formula & space group & system & functional & remark & result \\
\hline
amorphous Al2O3 with 7.2 OH per nm² & - & O atom (in CHO2; bonded to C; accepting an H bond from O) of reacted HCOOH (split into CHO2 (on Al) and H (on O)), coverage 0.90 per nm² & r2SCAN ΔSCF on r2SCAN+rVV10 geometries & one small patch, and a learned potential made the glass; the surface is metastable, as it has a lower form; other products may be lower & core-level O 1s binding energy (from the vacuum level of the adsorbate-free surface, calibrated to one measured line) 537.60 eV; core-level O 1s binding-energy shift (relative to the substrate's own line) 1.57 eV; initial-state part of the O 1s shift (relative to the substrate's own line) 0.87 eV; final-state (screening) part of the O 1s shift (relative to the substrate's own line) 0.70 eV \\
SnGaCa & No. 194 & r2SCAN structure & PBEsol + Boltzmann transport with a constant mean free path & the same calculation in r2SCAN missed its lab check & apparent carrier density from the size of the mean Hall coefficient at 295 K 0.216 ×10²² cm⁻³; Hall mobility at 295 K per nm of mean free path 4.06 cm²/(V s) \\
dried amorphous SiO2, with strained, exposed Si and 1.4 free OH per nm² & - & surface O atom (bonded to Si, and to Ga of the adsorbate; 0.9 Å below the adsorbate-free surface's top heavy atom) beside reacted GaMe3 (split into C2H6Ga (on O) and CH3 (on Si)), coverage 0.69 per nm² & r2SCAN+rVV10 & one small patch, and a learned potential made the glass; the surface is metastable, as it has a lower form; other products may be lower & bond length O-Si 1.59 Å; bond length O-Ga (to the adsorbate) 1.81 Å \\
perovskite SrTiO$_{3}$:Mg (1 Mg_Sr per 4 f.u.) & - & stress-free, space group Pm, pseudocubic axes a ≤ b ≤ c & PBEsol & not checked against measurements; the cell is polar, so this may be a frozen ferroelectric's response; omits the quantum motion that keeps real SrTiO3 non-polar; includes local shifts around the defects & ionic polarization from formal charges 44.8 μC/cm² \\
gaseous Zn(SiMe3) & - & name: (trimethylsilyl)zinc & binary-encounter-Bethe (BEB) theory on Hartree-Fock orbitals with an ωB97M-V threshold & not checked against measurements & total electron-impact ionization cross section at 8 eV 0.580 Å²; total electron-impact ionization cross section at 10 eV 1.27 Å²; total electron-impact ionization cross section at 12 eV 2.13 Å²; total electron-impact ionization cross section at 15 eV 3.77 Å²; total electron-impact ionization cross section at 20 eV 7.35 Å²; total electron-impact ionization cross section at 30 eV 12.1 Å² \\
B-doped wurtzite GaN with B on 4.17% of cation sites & - & (0001) film at -2% biaxial strain, one quasi-random Ga46B2N48 cell, uniform polarization reversal through the layered hexagonal structure & r2SCAN+rVV10 & - & spontaneous polarization (half the charge switched along c) 144.9 μC/cm²; mean travel of the anions relative to the cations 1.332 Å; effective charge of an anion over its travel -2.91 e \\
amorphous In-Ga-Zn-O (In:Ga:Zn = 1:1:2) & - & O atom (neighbours Ga at 1.80 Å (which has 4 O), Zn at 1.96 Å (4 O), Zn at 1.96 Å (4 O)), defect-free, quenched sample 2 & LAK ΔSCF on r2SCAN geometries & not checked against measurements; a learned potential made the glass & core-level O 1s binding-energy shift (relative to its element's mean in the defect-free film) -0.03 eV \\
reaction Ru(Me-amd)2(CO)2* + O* → Ru(Me-amd)(CO)2* + CH3NC(CH3)(O)NCH3* on Ru(10-11) & - & Me-amd: N,N'-dimethylacetamidinate & rev-vdW-DF2 & this method puts whole depositions too far uphill & reaction energy (each species adsorbed separately) -0.01 eV \\
amorphous In-Ga-Zn-O (In:Ga:Zn = 1:1:4) & - & O atom (bonded to 1 Ga and 2 Zn; 3.77 Å from the defect) at interstitial H (charge +1; as a hydroxyl; nearest metals Ga at 2.5 Å, Zn at 2.5 Å, Zn at 2.6 Å, Zn at 2.7 Å and In at 2.8 Å) & r2SCAN & such values missed their lab check; a learned potential made the glass & quadrupole coupling C_Q of ¹⁷O 4.39 MHz; field-gradient asymmetry η 0.59 \\
tetragonal (P42/nmc) ZrO2 with Al on 12.5% of the cation sites, Ti on 6.25% of the cation sites and compensating vacancies on 3.12% of the O sites & - & stress-free, one quasi-random Zr26Al4Ti2O62 cell & r2SCAN+rVV10 & - & effective coordination number of O 2.9; mean bond length of O 2.067 Å \\
Pt$_{2}$Si (diplatinum silicide) & No. 139 & V$_\text{Si}$ & PBEsol + dilute-defect thermodynamics & the same calculation in r2SCAN missed its lab check on diffusion in compounds & effective (Arrhenius) formation energy at 300 °C (stoichiometric crystal) 1.29 eV; effective (Arrhenius) formation energy at 300 °C (0.2 at.% excess Pt) 0.00 eV; effective (Arrhenius) formation energy at 300 °C (0.2 at.% excess Si) 3.13 eV \\
WO$_{3}$ (tungstic oxide) & No. 14 & Cu$_\text{i}$ & r2SCAN & - & distance from the Cu atom to its nearest neighbour, O (charge +3) 1.79 Å; distance from the Cu atom to its nearest neighbour, O (charge +2) 1.91 Å; distance from the Cu atom to its nearest neighbour, O (charge +1) 2.04 Å \\
gaseous WO2(NH2)2 & - & name: diamidodioxotungsten & CCSD(T)//ωB97X-D3(BJ) & not checked against measurements & vertical ionization energy 9.93 eV; adiabatic ionization energy 9.82 eV; adiabatic electron affinity 0.66 eV; anion vertical detachment energy 2.00 eV \\
B-doped wurtzite AlN with B on 4.17% of cation sites & - & (0001) film at -3% biaxial strain, one quasi-random Al46B2N48 cell, single domain & PBEsol & the same calculation in r2SCAN+rVV10 missed its lab check & piezoelectric constant d33,f of a clamped film (along its normal) 2.26 pm/V \\
Si$_{0.5}$Ge$_{0.5}$(100)-2×1 surface with one chlorine atom bonded to each end of every dimer & - & SiH4 adsorbed, 1.22 nm² cell & r2SCAN+rVV10 & not checked against measurements; one random arrangement of the alloy & molecular adsorption energy (negative if bound) -0.14 eV \\
XeF2 adsorbed on amorphous HfO2 with 6.7 OH per nm² & - & coverage 0.84 per nm², intact & RPBE-D3//r2SCAN+rVV10 & not checked against measurements; one small patch, and a learned potential made the glass; at best metastable, as a reacted form is lower in r2SCAN+rVV10 & adsorption energy (negative if bound) -0.42 eV \\
gas-phase ion-pair formation e⁻ + GeH2Ph → GeHPh⁺ + H⁻ + e⁻ & - & - & B2GP-PLYP-D3(BJ)//ωB97X-D3(BJ) & not checked against measurements & thermochemical threshold energy at 0 K 9.64 eV \\
a-In-Zn-O (cation ratio In:Zn = 1:3) & - & O atom (bonded to 1 In and 3 Zn; 2.59 Å from the defect) at an O vacancy holding one H (charge -1; as H on metal; the missing O was bonded to 1 In and 3 Zn; nearest metals Zn at 1.5 Å, Zn at 1.7 Å, Zn at 1.8 Å, Zn at 2.6 Å and Zn at 2.9 Å) & LAK on r2SCAN geometries & such values missed their lab check; a learned potential made the glass; metals trap two of the electrons, and in HSE06 such forms are almost never as stable as charge +1 & quadrupole coupling C_Q of ¹⁷O -2.19 MHz \\
gas-phase ligand exchange between Si(CH$_{3}$)$_{4}$ and AlH$_{3}$ to form SiH(CH$_{3}$)$_{3}$ and AlH$_{2}$(CH$_{3}$) & - & - & ωB97M-V//ωB97X-D3(BJ) & not checked against measurements & activation enthalpy at 298 K (from separated reactants, singlet path) 90.0 kJ/mol \\
an extra Ru atom in borosilicate glass with four B to 15 Si & - & charge +3, Fermi level at mid-gap, mean over cells' lowest sites & r2SCAN+rVV10 on r2SCAN geometries & not checked against measurements; the glass is a bond-switching model & solution energy (against bulk Ru) 10.87 eV; solution energy (against a free Ru atom) 4.20 eV \\
Mo/N-terminated β-Mo$_{2}$N(001) with adsorbed CH$_{3}$C(CH$_{3}$)CH$_{3}$ & - & - & optB88-vdW//rev-vdW-DF2 & the same calculation in rev-vdW-DF2 missed its lab check & formation energy (against CH4(g) and H2(g)) 1.70 eV \\
Ge–Si oxidation by HO$_{2}$⁻(aq) in SiGe modeled as the GeH(SiH$_{3}$)$_{2}$-SiH$_{3}$ cluster & - & 3 further explicit waters, etchant at 1 mol/L, an alternative to the lowest path found, multistep oxidation & r2SCAN-D4/SMD//B3LYP-D4 & this method missed its lab check; ωB97M-V's barriers for Ge and SiGe are far above those from measured etch rates & Gibbs energy barrier at 25 °C (largest rise from the reactants or any minimum reached first) 35.5 kJ/mol \\
rock-salt SnP & Fm-3m & - & r2SCAN & not checked against measurements & share of the Fermi surface area (closed electron pockets) 100 % \\
Si dangling bond (three Si back bonds) near the interface of La-doped HfO$_{2}$/SiO$_{2}$/Si(001) & - & 0.7 Å into the Si from interface 1, the upper (001) face of Si against SiO2 & HISS & one site in one model; the same calculation in HSE06 failed its lab check & effective correlation energy U (charge 0) 1.09 eV \\